At the CCSD(T)//ωB97X-D3(BJ) level, the electron-induced loss of a singly charged oxygen cation from gas-phase RhOCl2 leaving neutral RhCl2 and 2 free electrons (remark: not checked against measurements; some of this molecule's thresholds have a large triples correction) shows a thermochemical threshold at 0 K of 17.16 eV.

At the CCSD(T)//ωB97X-D3(BJ) level, the gas-phase dissociative electron attachment e⁻ + C6H5Br → C6H4Br (SMILES Brc1[c]cccc1) + H⁻ (parent molecule: bromobenzene) (remark: not checked against measurements) shows a thermochemical threshold at 0 K of 4.14 eV.

At the B2GP-PLYP-D3(BJ)//ωB97X-D3(BJ) level, the gas-phase dissociative ionization e⁻ + WO2(OH)(OtBu) → WO(OH)(OtBu) + O⁺ + 2 e⁻ (remark: not checked against measurements) shows a thermochemical threshold at 0 K of 20.77 eV.

At the ωB97M-V//ωB97X-D3(BJ) level, ion-pair production in the gas phase (e + SiClBrI → SiClBr⁺ + I⁻ + e) (remark: not checked against measurements) shows a thermochemical threshold at 0 K of 7.73 eV.

At the r2SCAN-D4//ωB97X-D3(BJ) level, the process e⁻ + GaH(NH2) → GaH + NH2⁻ (dissociative attachment, gas phase) (remark: not checked against measurements) shows a thermochemical threshold at 0 K of 1.74 eV.

According to CCSD(T)//ωB97X-D3(BJ), the gas-phase dissociative electron attachment e⁻ + InMe(iBu) → In(iBu)⁻ + CH3 (remark: not checked against measurements) has a thermochemical threshold at 0 K of 0.85 eV.

At the B2GP-PLYP-D3(BJ)//ωB97X-D3(BJ) level, the gas-phase dissociative ionization e⁻ + ScCl3(NHMe2) → ScCl3 + HNMe2⁺ + 2 e⁻ (remark: not checked against measurements) shows a thermochemical threshold at 0 K of 10.08 eV.

At the B2GP-PLYP-D3(BJ)//ωB97X-D3(BJ) level, dissociative electron attachment to gas-phase SbCl yielding Cl⁻ and Sb (remark: not checked against measurements) shows a thermochemical threshold at 0 K of -0.43 eV.

According to B2GP-PLYP-D3(BJ)//ωB97X-D3(BJ), the gas-phase dissociative ionization e⁻ + Sn(OH)(acac) → Sn(OH) + acac⁺ (rearranged) + 2 e⁻ (acac: acetylacetonato) (remark: not checked against measurements) has a thermochemical threshold at 0 K of 12.37 eV.

According to B2GP-PLYP-D3(BJ)//ωB97X-D3(BJ), the gas-phase dissociative ionization e⁻ + TiCl3(OMe) → TiCl2(OMe) + Cl⁺ + 2 e⁻ (remark: not checked against measurements) has a thermochemical threshold at 0 K of 17.02 eV.

According to B2GP-PLYP-D3(BJ)//ωB97X-D3(BJ), the dissociative (e, 2e) ionisation of an isolated Sr(allyl) molecule into allyl⁺ and atomic strontium (remark: not checked against measurements) has a thermochemical threshold at 0 K of 9.53 eV.

At the B2GP-PLYP-D3(BJ)//ωB97X-D3(BJ) level, F⁻ production by DEA to gas-phase RuF2(CO)4 with RuF(CO)4 as the neutral fragment (remark: not checked against measurements) shows a thermochemical threshold at 0 K of 0.44 eV.

According to r2SCAN-D4//ωB97X-D3(BJ), the gas-phase DEA pathway of Ti(GeH3)Cl3 with TiCl3⁻ as the ionic fragment and GeH3 as the neutral fragment (remark: not checked against measurements) has a thermochemical threshold at 0 K of -0.09 eV.

According to r2SCAN-D4//ωB97X-D3(BJ), the gas-phase ion-pair formation e⁻ + Cr(PF3)2 → Cr(PF3)⁺ + PF3⁻ + e⁻ (remark: not checked against measurements) has a thermochemical threshold at 0 K of 7.00 eV.

At the PBE0-D3(BJ)//ωB97X-D3(BJ) level, the gas-phase ion-pair formation e⁻ + MoCl5(NHMe) → MoCl4(NHMe)⁺ + Cl⁻ + e⁻ (remark: not checked against measurements) shows a thermochemical threshold at 0 K of 6.45 eV.

According to r2SCAN-D4//ωB97X-D3(BJ), the gas-phase ion-pair formation e⁻ + Mo(NtBu)(OH) → Mo(OH)⁻ + NtBu⁺ (rearranged) + e⁻ (remark: not checked against measurements) has a thermochemical threshold at 0 K of 10.14 eV.

At the PBE0-D3(BJ)//ωB97X-D3(BJ) level, the electron-induced dipolar dissociation of gaseous P(NCO)3 into P(NCO)2⁺ and NCO⁻ (remark: not checked against measurements) shows a thermochemical threshold at 0 K of 8.06 eV.

At the PBE0-D3(BJ)//ωB97X-D3(BJ) level, the gas-phase dissociative ionization e⁻ + BH2Ph → BHPh + H⁺ + 2 e⁻ (remark: not checked against measurements) shows a thermochemical threshold at 0 K of 17.96 eV.

According to ωB97M-V//ωB97X-D3(BJ), the gas-phase dissociative ionization e⁻ + Ir(acac)(C2H4) → Ir(acac) + C2H4⁺ + 2 e⁻ (acac: acetylacetonato) (remark: not checked against measurements) has a thermochemical threshold at 0 K of 12.70 eV.

At the B2GP-PLYP-D3(BJ)//ωB97X-D3(BJ) level, the gas-phase ion-pair formation e⁻ + GeH3(NHtBu) → GeH2(NHtBu)⁺ + H⁻ + e⁻ (remark: not checked against measurements) shows a thermochemical threshold at 0 K of 9.11 eV.

According to r2SCAN-D4//ωB97X-D3(BJ), the gas-phase ion-pair formation e⁻ + W(CO)4(SMe2) → W(CO)4⁻ + Me2S⁺ + e⁻ (remark: not checked against measurements) has a thermochemical threshold at 0 K of 7.99 eV.

At the PBE0-D3(BJ)//ωB97X-D3(BJ) level, the electron-induced loss of a singly charged bromine cation from gas-phase GaClBr leaving neutral GaCl and 2 free electrons (remark: not checked against measurements) shows a thermochemical threshold at 0 K of 13.36 eV.

According to ωB97M-V//ωB97X-D3(BJ), the gas-phase dissociative electron attachment e⁻ + Cu(acac)(N2) → Cu(N2)⁻ + acac (acac: acetylacetonato) (remark: not checked against measurements) has a thermochemical threshold at 0 K of 2.93 eV.

At the ωB97M-V//ωB97X-D3(BJ) level, the gas-phase electron-impact dissociative ionization WF4(OH) + e⁻ → OH⁺ + WF4 + 2e⁻ (remark: not checked against measurements) shows a thermochemical threshold at 0 K of 16.87 eV.